Simulation summary

A Zn atom (in C2H5Zn; bonded to C, and to 3 Si and 2 Co of the surface) of reacted ZnEt2 (split into C2H5Zn (on Co and Si) and C2H5 (on Si)) on clean Si-Co-Si trilayer-terminated CoSi<sub>2</sub>(111) (surface coverage 0.91 nm⁻²) was studied in RPBE ΔSCF on r²SCAN+rVV10 geometries (remark: its lab check passed, but had no case like this; its calibration, in a metal, may not carry over; other products may be lower), where its Zn 2p3/2 core-level binding energy (CLBE, Fermi-level reference, aligned to one measured peak) equals 1020.87 eV.
A native Si interstitial adjacent to a substitutional In impurity in silicon (charge 0, spin 1/2, about Cs symmetry, nucleus: Si with 5 Si at 2.33 to 2.56 Å, 2.56 Å from the atom with the most spin, mean of 2 alike) was studied in r²SCAN on HSE06 geometries (remark: probably depends on the cell's size), where its N↑ − N↓ in the atom's Voronoi cell equals 0.027 electrons.
A Ru dopant on a Hf site in baddeleyite-type hafnia (charge 0, spin 1, about C1 symmetry, nucleus: Ru with 6 O at 1.92 to 2.19 Å, part of the defect and with the most spin) was studied in hybrid DFT (HSE06) (remark: transition-metal guests' couplings missed their lab check; the orbital term is left out, and may be large), where its smallest-magnitude principal value of the ¹⁰¹Ru hyperfine tensor equals 39.7 MHz, its ¹⁰¹Ru HFC principal value A<sub>i</sub> (middle in magnitude) equals 67.3 MHz, its A(¹⁰¹Ru) principal component of largest magnitude equals 113 MHz and its core-polarization part of the isotropic ¹⁰¹Ru hyperfine coupling equals 21.9 MHz.
Within scalar-relativistic r²SCAN, an isolated pair of neutral Cl and Mn atoms (lowest electronic state found, relative to the separate atoms) (remark: not checked against measurements) is found to have an interaction energy at a separation of 1.1 Å of 41.69 eV, an interaction energy at a separation of 1.2 Å of 26.42 eV, an interaction energy at a separation of 1.3 Å of 16.04 eV, an interaction energy at a separation of 1.4 Å of 9.049 eV, an interaction energy at a separation of 1.5 Å of 4.346 eV and an interaction energy at a separation of 1.6 Å of 1.237 eV.
the reaction step from RhF<sub>5</sub>* and AlH<sub>3</sub>F* to RhHF<sub>5</sub>* and AlH<sub>2</sub>F* on the Rh(111) facet was studied in harmonic transition-state theory on optB88-vdW//rev-vdW-DF2 (remark: the same calculation in rev-vdW-DF2 missed its lab check on barriers; a bond is so stretched that an adsorbate may be little more than its pieces; a much lower path may exist; only an estimate, as no saddle converged; further bonds break past the saddle), where its log10 k<sub>b</sub> (s⁻¹ per site, unit coverages) at 300 °C equals 3.0.
the reaction Al(hfac)(CH3)2* → Al(hfac)(CH3)* + CH3* on Ru(0001) (hfac: hexafluoroacetylacetonate) was studied in RPBE//rev-vdW-DF2 (remark: the reactant is unbound in this method, so this means little), where its forward barrier E<sub>a</sub>,fwd, referenced to the adsorbed reactant equals 0.10 eV.
Within optB88-vdW//rev-vdW-DF2, the reaction Al(CH3)I2* → AlI2* + CH3* on Mo(111) (remark: the same calculation in rev-vdW-DF2 missed its lab check) is found to have a forward barrier E<sub>a</sub>,fwd, referenced to the adsorbed reactant of 0.55 eV and a saddle-point energy with respect to the gaseous reactant of -3.39 eV.
Within hybrid DFT (HSE06), F_O in amorphous In-Ga-Zn-O (In:Ga:Zn = 4:2:3) (O site, originally CN = 4 with r(O–Ga) = 1.89, 1.92 Å and r(O–In) = 2.29, 2.30 Å, E<sub>C</sub> − E<sub>F</sub> = 0, w.r.t. ½F<sub>2</sub> and ½O<sub>2</sub>) (remark: a learned potential made the glass; not checked against measurements; one site in one model) is found to have a formation energy in charge state +1 of -0.84 eV and a formation energy in charge state -1 of 1.29 eV.
Sb in place of one Pd atom 2.3 Å below the Pd(111) surface was studied in BEEF-vdW on rescaled rev-vdW-DF2 geometries (remark: the same calculation in rev-vdW-DF2 missed its lab check on pure metals), where its E<sub>form</sub>(Sb_Pd) with respect to SbH<sub>3</sub>(g) − 3/2 H<sub>2</sub>(g) and solid Pd equals -3.46 eV and its segregation energy E<sub>seg</sub> with respect to the same type of site at a depth of 4.5 Å (negative if this site is favoured) equals -0.08 eV.
Within ωB97M-V//ωB97X-D3(BJ), gaseous IrCl3(NH2) (name: amidotrichloroiridium) (remark: not checked against measurements; a ground state's spin is unsure) is found to have an adiabatic electron affinity (AEA) of 3.97 eV and a vertical electron detachment energy of the anion of 4.19 eV.
a free-standing (0001) film of 5 cation layers cut from layered hexagonal (P63/mmc) AlN (indexed on a 3.3 × 3.3 × 4.1 Å cell, bare) was studied in r²SCAN+rVV10 (remark: the same calculation in HSE06 missed its lab check; the k-mesh can miss a band edge), where its bulk-referenced ionization potential (average of the two surfaces) equals 5.02 eV.
the gas-phase reaction BH2Et → BH3 + C2H4 was studied in ωB97M(2)//PBE0-D3(BJ) (remark: not checked against measurements), where its ΔH_298K for the reaction equals 141.1 kJ/mol.
Within PBEsol on rescaled r²SCAN geometries, an extra H atom in amorphous Ta4N5 (in one cell, at the most stable site, with nearby atoms Ta 2.01, Ta 2.24, Ta 2.31 Å away, without zero-point energy) (remark: not checked against measurements; a learned potential made the glass) is found to have a solution energy E<sub>sol</sub> at the lowest-energy site (per atom, referenced to H<sub>2</sub> gas) of -0.39 eV.
Within PBE0-D3(BJ), the gas-phase reaction SnCl2(py) → SnCl2 + pyridine (py: pyridine) is found to have a d(Sn-N) to the leaving ligand in the reactant of 2.356 angstrom, a total Wiberg-Mayer bond index to the leaving ligand of 0.42, a relaxed stretching force constant of the bond being broken of 77 N/m, a Q<sub>Bader</sub>(L), L = leaving ligand, reactant geometry of 0.12 e and an electronic bond dissociation energy without fragment relaxation of 109 kJ/mol.
*CH<sub>2</sub>NCH<sub>2</sub>CH<sub>2</sub>N → *CHNCH<sub>2</sub>CH<sub>2</sub>N + *H on the Al/Ni-terminated NiAl(110) facet was studied in rev-vdW-DF2, where its d(C–H) at the transition state for the bond being cleaved equals 1.44 angstrom, its ν‡ (magnitude of the imaginary frequency, fixed slab) equals 699 1/cm, its transition-state net Bader charge of the adsorbate equals -2.56 e and its ZPVE correction to the forward barrier height equals -0.15 eV.
Within scalar-relativistic r²SCAN, an isolated pair of neutral Fe and Hg atoms (lowest electronic state found, relative to the separate atoms) (remark: not checked against measurements) is found to have an interaction energy at a separation of 0.35 Å of 7472.9 eV, an interaction energy at a separation of 0.4 Å of 5077.1 eV, an interaction energy at a separation of 0.45 Å of 3574.9 eV, an interaction energy at a separation of 0.5 Å of 2584.9 eV, an interaction energy at a separation of 0.6 Å of 1393.1 eV and an interaction energy at a separation of 0.7 Å of 769.9 eV.